Simulation summary

Formula, Symmetry, System, Functional, Result
NbTi3Sb2P2, "P3m1, No. 156", -, PET-OMat-S (machine-learned potential), shear modulus (Hill average) 65.03 GPa; Young's modulus (Hill average) 164.8 GPa; elastic constant C11 180.2 GPa; elastic constant C12 74.18 GPa; elastic constant C13 94.50 GPa; elastic constant C33 177.6 GPa
ordered Sn0.4Ge0.2Si0.4, "R-3m, No. 166", +0.8% (0001) biaxial strain, hybrid DFT (HSE06), "energy relative to the unstrained cell 1.428 meV/atom; mean in-plane stress, positive in tension 1.105 GPa"